Gd3InO6 (R-3, no. 148) / r²SCAN / heat of formation -3.26 eV per atom
(112)-oriented Al2SeS2 surface (I41md, no. 109) / r²SCAN / E_surf 0.66 J/m2
MgSi2B2O8 (P-1, no. 2) / HSE / calculated bandgap energy 6.63 eV
SrInAlTe4 (I222, no. 23) / r²SCAN / heat of formation -0.95 eV per atom